DFT results

Al dopant on the Hf site at the 180° (010) domain wall in orthorhombic Pca2_1 HfO2, same tetragonal pattern either side, aligned polar layers, biaxial strain of -1% across the polar axis, charge state -1, defect position (0, 0, 0) relative to the non-polar parent cell, one defect per 53 Å² of wall; r²SCAN on r²SCAN+rVV10 geometries (remark: not checked against measurements; the wall slides freely from some places; the wall is held partway through a step, so it depends on the defects' spacing; uncorrected for its images' field, which can attract the wall); defect-to-DW binding energy (positive means attraction) 0.237 eV
N dopant on the O site at the 180° (010) domain wall in orthorhombic Pca2_1 HfO2, with the tetragonal pattern reversed and the polar layers in register, which is locally Pbca, at -2% biaxial strain across the polar axis, charge -1, defect at (0.25, 0.75, 0.25) of the non-polar parent's cell, 3-fold O site, one defect per 52 Å² of wall; r²SCAN+rVV10 (remark: not checked against measurements; uncorrected for its images' field, which can attract the wall); defect-to-DW binding energy (positive means attraction) 0.034 eV; absolute energy difference between the two domains 0.000 eV